r²SCAN+rVV10 predicts that a free-standing (101) slab of tetragonal (P42/nmc) Hf0.5Zr0.5O2 with 4 cation layers (indices defined for lattice constants 3.6, 3.6, 5.2 Å, hafnium and zirconium occupying alternate planes, nothing adsorbed) (remark: this method missed its lab check) has a change from the bulk in the spacing between cation layers 1 and 2 (counted from the face with the higher vacuum level) of -1.9 %, a change from the bulk in the spacing between cation layers 2 and 3 (counted from the face with the higher vacuum level) of -0.4 % and a change from the bulk in the spacing between cation layers 3 and 4 (counted from the face with the higher vacuum level) of -2.0 %.
r²SCAN+rVV10 gives a freestanding (100)-oriented antipolar Pbca HfO2 thin film with a thickness of 6 cation layers (1 oxygen per 26 Å² of each face exchanged for 2 chlorine apiece, indices for lattice parameters 10.0, 5.2 and 5.0 Å) (remark: not checked against measurements) a change from the bulk in the spacing between cation layers 1 and 2 (counted from the surface, mean of both faces) of 0.6 %, a change from the bulk in the spacing between cation layers 2 and 3 (counted from the surface, mean of both faces) of 0.1 % and a change from the bulk in the spacing between cation layers 3 and 4 (counted from the surface, mean of both faces) of 0.1 %.
r²SCAN+rVV10 gives a vacuum-separated ZrO2 (111) slab containing 5 cation planes and constructed from the non-centrosymmetric orthorhombic structure (space group Pca2_1) (polarization along c, fluorine substituted for oxygen 2:1 on both surfaces, 1 O replaced per surface per 46 Å² cell) (remark: not checked against measurements; it may have no barrier to the lower form; only metastable) a change from the bulk in the spacing between cation layers 1 and 2 (counted from the polarization's positive face) of -1.1 %, a change from the bulk in the spacing between cation layers 2 and 3 (counted from the polarization's positive face) of 1.0 %, a change from the bulk in the spacing between cation layers 3 and 4 (counted from the polarization's positive face) of 1.1 % and a change from the bulk in the spacing between cation layers 4 and 5 (counted from the polarization's positive face) of 1.4 %.